First-principles data

the study of a defect in HSE06 (on r²SCAN's structures) gives Al-site Sn in Sr$_2$Al$_2$O$_5$ (space group Ima2) a donor level below the CBM (HSE06) of 1.45 eV, an acceptor transition level of the defect above the valence band maximum (HSE06) of 3.12 eV and a deepest defect level from the nearest band edge (HSE06) of 1.45 eV.
the study of a defect in HSE06 (with r²SCAN's lattice and size correction) gives Si-site As in monticellite (CaMgSiO$_4$) (space group Pnma) a donor level below the CBM (HSE06) of 2.17 eV, an acceptor transition level of the defect above the valence band maximum (HSE06) of 4.37 eV and a deepest defect level from the nearest band edge (HSE06) of 2.17 eV.
the study of a defect in HSE06 (with r²SCAN+rVV10's lattice and size correction) predicts that interstitial C in ordered Sb$_2$Se$_{1.5}$S$_{1.5}$ (space group Pmc2$_1$) has a donor level below the CBM (HSE06) of 0.44 eV and a deepest defect level from the nearest band edge (HSE06) of 0.60 eV.
the study of a defect in HSE06 (with r²SCAN's lattice and size correction) gives Zn-site In in ZnBe$_2$Se$_3$ (space group Cc) a donor level below the CBM (HSE06) of 0.71 eV, an acceptor transition level of the defect above the valence band maximum (HSE06) of 2.92 eV and a deepest defect level from the nearest band edge (HSE06) of 0.71 eV.
the study of a defect in HSE06 (with r²SCAN+rVV10's lattice and size correction) predicts that Mn on P's site in P4O3S6 (space group P21/m) has a donor level below the CBM (HSE06) of 3.63 eV, an acceptor transition level of the defect above the valence band maximum (HSE06) of 1.52 eV and a deepest defect level from the nearest band edge (HSE06) of 1.52 eV.
the study of a defect in HSE06 (with r²SCAN's lattice and size correction) predicts that interstitial Na in Tm$_2$TiO$_5$ (space group Pnma) (remark: 4f levels left out) has a donor level below the CBM (HSE06) of 0.77 eV and a deepest defect level from the nearest band edge (HSE06) of 0.77 eV.
the study of a defect in HSE06 (with r²SCAN's lattice and size correction) predicts that Si-site Ta in 6H-SiC has a donor level below the CBM (HSE06) of 0.34 eV and a deepest defect level from the nearest band edge (HSE06) of 0.34 eV.
the study of a defect in HSE06 (with r²SCAN+rVV10's lattice and size correction) predicts that interstitial Ag in I-Cu$_2$MoS$_4$ has a donor level below the CBM (HSE06) of 0.50 eV and a deepest defect level from the nearest band edge (HSE06) of 0.50 eV.
the study of a defect in HSE06 (with r²SCAN+rVV10's lattice and size correction) gives Cr on Mg's site in zinc-blende MgSe (space group F-43m) a donor level below the CBM (HSE06) of 2.66 eV, an acceptor transition level of the defect above the valence band maximum (HSE06) of 2.95 eV and a deepest defect level from the nearest band edge (HSE06) of 1.00 eV.
the study of a defect in HSE06 (with r²SCAN+rVV10's lattice and size correction) predicts that Ru on Nd's site in Nd3S2Br5 (space group Pnma) (remark: 4f levels left out) has a donor level below the CBM (HSE06) of 2.85 eV, an acceptor transition level of the defect above the valence band maximum (HSE06) of 1.81 eV and a deepest defect level from the nearest band edge (HSE06) of 1.81 eV.
the study of a defect in HSE06 (with r²SCAN+rVV10's lattice and size correction) predicts that Cd-site Al in CdS$_2$O$_6$F$_2$ (space group P-3) has a donor level below the CBM (HSE06) of 0.95 eV and a deepest defect level from the nearest band edge (HSE06) of 0.95 eV.
the study of a defect in HSE06 (with r²SCAN's lattice and size correction) gives Y-site Ti in orthorhombic Y$_2$Mo$_3$O$_{12}$ (space group Pbcn) a donor level below the CBM (HSE06) of 1.97 eV, an acceptor transition level of the defect above the valence band maximum (HSE06) of 5.24 eV and a deepest defect level from the nearest band edge (HSE06) of 1.97 eV.
the study of a defect in HSE06 (with r²SCAN's lattice and size correction) gives Bi-site Nb in Y$_3$BiS$_6$ (space group P2$_1$/m) a donor level below the CBM (HSE06) of 1.30 eV, an acceptor transition level of the defect above the valence band maximum (HSE06) of 2.13 eV and a deepest defect level from the nearest band edge (HSE06) of 1.30 eV.
the study of a defect in HSE06 (with r²SCAN's lattice and size correction) predicts that Zn-site Al in ZnMoO$_4$ (space group P-1) has a donor level below the CBM (HSE06) of 0.89 eV and a deepest defect level from the nearest band edge (HSE06) of 0.89 eV.
the study of a defect in HSE06 (on r²SCAN's structures) predicts that Hf-site Sb in ordered Hf$_{0.25}$Zr$_{0.75}$O$_2$ (space group P1) has a donor level below the CBM (HSE06) of 2.34 eV, an acceptor transition level of the defect above the valence band maximum (HSE06) of 3.20 eV and a deepest defect level from the nearest band edge (HSE06) of 2.34 eV.
the study of a defect in HSE06 (with r²SCAN's lattice and size correction) predicts that Ca-site La in CaTi$_3$O$_7$ (space group Pnma) has a donor level below the CBM (HSE06) of 0.39 eV and a deepest defect level from the nearest band edge (HSE06) of 0.39 eV.